DFT results

Compound & Case & Functional & Remark & Result \\
\hline
OSG (SiCOH) with a Si-CH$_2$-Si to Si-O-Si ratio of 1:3 (Si$_{32}$C$_{16}$O$_{48}$H$_{32}$ cell) & reaction Si-C + H2 → Si-H + H-C of one molecule with one Si-C bond, search over bonds of this kind, lowest result & PBE0-D3(BJ) on r²SCAN+rVV10 geometries & barely checked against measurements; the glass is a bond-switching model; probably about 0.2 eV too low, to judge by coupled cluster on molecules & transition-state energy (relative to the free gas and the empty glass) 2.59 eV \\
methylated amorphous SiO2 (a model of SiOCH), with 2.8 Si-CH3 and 1.4 OH per nm² & reaction O-H* + Ru(tmm)(CO)3 → O-Ru(CO)3(tmm·H)* (Ru(tmm)(CO)3 = tricarbonyl(trimethylenemethane)ruthenium) at a full inhibitor layer of pivalic acid (bound by tBuCOOH + OH* → C5H9O2* + H2O; 0.7 per nm²), 1.45 nm² cell & r²SCAN+rVV10 & not checked against measurements; one patch of a glass that a learned potential made; the slab may have a lower form & transition-state energy (relative to the separated reactants) 0.94 eV; activation barrier (from the adsorbed state) 1.49 eV; shift of the transition-state energy by the inhibitor (inhibited less uninhibited surface, each at its best site) 0.48 eV; reaction energy (from the separated reactants to the adsorbed products) -0.12 eV \\
vitreous Al$_2$O$_3$ & reaction Al-O + NH3 → Al-NH2 + H-O of one molecule with one Al-O bond, bond selected as typical, Al–O distance 1.77 Å, first shell of 4 O for the attacked Al and 3 Al for the leaving O, Al–O–Al angles involving the bond 115°, 118° & r²SCAN on r²SCAN+rVV10 geometries & barely checked against measurements; a learned potential made the glass; other bonds change too; probably about 0.2 eV too low, to judge by coupled cluster on molecules; the search is unsure in glasses with a metal; the attacked bond doesn't fully break; a higher saddle may lie on the way & transition-state energy (relative to the free gas and the empty glass) 2.73 eV \\
amorphous HfO$_2$ with 6.7 OH/nm² & reaction Ru(tmm)(CO)3 → Ru(tmm)(CO)2* + CO (Ru(tmm)(CO)3 = tricarbonyl(trimethylenemethane)ruthenium) at a full inhibitor layer of aniline (bound by aniline + OH* → C6H6N* + H2O; 4.2 per nm²), 1.19 nm² periodic slab model & rev-vdW-DF2//r²SCAN+rVV10 & not checked against measurements; a surface atom is drawn up, over an unknown barrier; from a constrained structure, not a true saddle; one patch of a glass that a learned potential made & transition-state energy (relative to the separated reactants) 3.12 eV; activation barrier (from the adsorbed state) 3.55 eV; shift of the transition-state energy by the inhibitor (inhibited less uninhibited surface, each at its best site) 2.23 eV \\
bare Mo(110) & reaction MoO2Cl2 → MoO2Cl* + Cl* at a full inhibitor layer of acetylacetone (enol) (bound by Hacac → C5H7O2* + ½ H2; 3.3 per nm²), less one molecule per cell,, 1.54 nm² cell & optB88-vdW//r²SCAN+rVV10 & not checked against measurements; from a constrained structure, not a true saddle; its electronic state is in doubt & transition-state energy (relative to the separated reactants) -2.26 eV; activation barrier (from the adsorbed state) 0.67 eV \\
borophosphosilicate glass (Si$_{28}$B$_6$P$_4$O$_{75}$, B:P:Si = 3:2:14) & reaction P-O + H2O → P-OH + H-O of one molecule with one P-O bond, single representative site, bond length 1.56 Å, bond angle 151° at the leaving O, nearest neighbors 4 O for the attacked P and 1 P and 1 Si for the leaving O & r²SCAN on r²SCAN+rVV10 geometries & barely checked against measurements; the glass is a bond-switching model; other bonds change too; probably about 0.2 eV too low, to judge by coupled cluster on molecules; the highest of 2 saddles; the H passes by way of another atom; a higher saddle may lie on the way & transition-state energy (relative to the free gas and the empty glass) 1.40 eV \\
pristine Ru(0001) & reaction HfCl4 → HfCl3* + Cl* at a full inhibitor layer of benzenethiol (bound by PhSH → C6H5* + S* + ½ H2; 1.9 per nm²), less one molecule per cell,, 1.57 nm² periodic slab model & r²SCAN+rVV10 & not checked against measurements & transition-state energy (relative to the separated reactants) -2.66 eV; activation barrier (from the adsorbed state) 0.18 eV; shift of the transition-state energy by the inhibitor (inhibited less uninhibited surface, each at its best site) 0.16 eV; reaction energy (from the separated reactants to the adsorbed products) -3.02 eV \\
clean (001) surface of C54-TiSi$_2$ & reaction RuCpEt(CO)2 → C9H9O2Ru* + H* (by C-H scission; RuCpEt(CO)2 = dicarbonyl(cyclopentadienyl)(ethyl)ruthenium), 1.57 nm² periodic slab model & optB88-vdW//r²SCAN+rVV10 & r2SCAN+rVV10 missed its lab check on barriers; the slab has a lower form & transition-state energy (relative to the separated reactants) -1.70 eV \\
amorphous MoO$_3$, OH coverage 4.1 nm⁻² (native MoOx model) & reaction O-[C3H9Si]* + MoO2Cl2 → O-MoOCl2(O[C3H9Si])* at a full inhibitor layer of (dimethylamino)trimethylsilane (bound by SiMe3(NMe2) + H* → SiC3H9* + C2H7N; 2.7 per nm²), 1.46 nm² periodic slab model & HSE06-D3(BJ)//r²SCAN+rVV10 & not checked against measurements; from a constrained structure, not a true saddle; one patch of a glass that a learned potential made & transition-state energy (relative to the separated reactants) 0.46 eV; activation barrier (from the adsorbed state) 0.91 eV \\
pristine W(110) & reaction HfCp2Me2 → Hf(C5H5)2Me* + Me* (HfCp2Me2 = bis(cyclopentadienyl)dimethylhafnium) at a full inhibitor layer of butylphosphonic acid (bound by BuPO3H2 → PC4H10O3* + ½ H2; 5.4 per nm²), less one molecule per cell,, 1.48 nm² periodic slab model & rev-vdW-DF2//r²SCAN+rVV10 & not checked against measurements; from a constrained structure, not a true saddle; the inhibitors move aside, over an unknown barrier; the reference layer relaxed to a lower form & transition-state energy (relative to the separated reactants) 5.76 eV; shift of the transition-state energy by the inhibitor (inhibited less uninhibited surface, each at its best site) 7.64 eV \\
amorphous Si$_{36}$N$_{22}$C$_{28}$H$_{54}$ (SiCN:H, [H] = 39 at.%) & reaction Si-N + HCl → Si-Cl + H-N of one molecule with one Si-N bond, at one 1.79 Å bond picked for a low product and as typical, with the attacked Si bonded to 4 N, and the leaving N to 3 Si at angles of 112° and 127° to the bond & r²SCAN on r²SCAN+rVV10 geometries & barely checked against measurements; the glass is a bond-switching model; probably about 0.2 eV too low, to judge by coupled cluster on molecules; the highest of 3 saddles; a higher saddle may lie on the way & transition-state energy (relative to the free gas and the empty glass) 0.69 eV; activation barrier (from the molecule's lowest state beside the bond) 0.81 eV \\
wz-CoO(0001) with 5.7 bridging OH nm⁻², as a model of the native oxide on cobalt & reaction OH* + BuSH → SBu* + H2O (BuSH = butanethiol), 1.40 nm² periodic slab model & optB88-vdW//r²SCAN+rVV10 & r2SCAN+rVV10 missed its lab check on barriers; this method nearly closes the oxide's gap & transition-state energy (relative to the separated reactants) -1.12 eV \\
hydroxylated m-ZrO$_2$(-111) slab carrying 4.5 bridging OH per nm² & reaction O-H* + MoO2Cl2 → O-MoO2Cl* + HCl at a full inhibitor layer of bis(dimethylamino)dimethylsilane (bound by SiMe2(NMe2)2 + H* → SiC4H12N* + C2H7N; 2.3 per nm²), less one molecule per cell,, 1.33 nm² periodic slab model & r²SCAN+rVV10 & not checked against measurements; from a constrained structure, not a true saddle; the true top may be higher & transition-state energy (relative to the separated reactants) -2.19 eV; activation barrier (from the adsorbed state) 0.63 eV; shift of the transition-state energy by the inhibitor (inhibited less uninhibited surface, each at its best site) -0.02 eV \\
bare TiN(100) & reaction [C2H3O2]* + Hf(NMe2)4 → NMe2* + [C2H3O2]Hf(NMe2)3* (Hf(NMe2)4 = tetrakis(dimethylamido)hafnium) at a full inhibitor layer of acetic acid (bound by AcOH → C2H3O2* + ½ H2; 5.6 per nm²), less one molecule per cell,, 1.78 nm² cell & r²SCAN+rVV10 & not checked against measurements & transition-state energy (relative to the separated reactants) -0.30 eV; reaction energy (from the separated reactants to the adsorbed products) -0.51 eV \\
NH$_2$/NH-terminated amorphous Si$_3$N$_4$ (4.3 NH$_2$/nm², 4.3 NH/nm²) & reaction [CHO2]* + MoCl5 → Cl* + [CHO2]MoCl4 at a full inhibitor layer of HCOOH (bound by HCOOH + NH2* → CHO2* + NH3; 4.3 per nm²), 1.16 nm² periodic slab model & HSE06-D3(BJ)//r²SCAN+rVV10 & not checked against measurements; its edge-sharing tetrahedra may be unusually reactive; one patch of a glass that a learned potential made; the slab has a lower form & transition-state energy (relative to the separated reactants) 1.13 eV; activation barrier (from the adsorbed state) 2.29 eV; reaction energy (from the separated reactants to the adsorbed products) -0.81 eV; reaction energy (from the separated reactants to the separated products) 0.44 eV \\
Si$_{42}$C$_{10}$O$_{64}$ model of amorphous silicon oxycarbide containing 9 at.% carbon and no hydrogen & reaction Si-O + H2 → Si-H + H-O of one molecule with one Si-O bond, one site picked for a low-lying TS, d(Si–O) = 1.7 Å, ∠Si–O–Si = 125°, attacked Si bound to 3 O + 1 C, leaving O to 2 Si & r²SCAN+rVV10 & barely checked against measurements; the glass is a bond-switching model; probably about 0.2 eV too low, to judge by coupled cluster on molecules & transition-state energy (relative to the free gas and the empty glass) 1.47 eV; activation barrier (from the molecule's lowest state beside the bond) 1.60 eV \\